r2SCAN+rVV10 run on Ba2ZnP2 (No. 36) finished: field gradient Vzz (Zn) = 12.1 ×10²¹ V/m², field gradient's asymmetry (Zn) = 0.08, quadrupole coupling size (Zn) = 35.6 MHz, highest NQR line (Zn) = 10.7 MHz
r²SCAN run on Sr2TiRuO6 (No. 123) finished: field gradient Vzz (Sr) = 0.21 ×10²¹ V/m², field gradient's asymmetry (Sr) = 0.00, quadrupole coupling size (Sr) = 1.57 MHz, highest NQR line (Sr) = 0.261 MHz, field gradient Vzz (Ti) = 0.41 ×10²¹ V/m², field gradient's asymmetry (Ti) = 0.00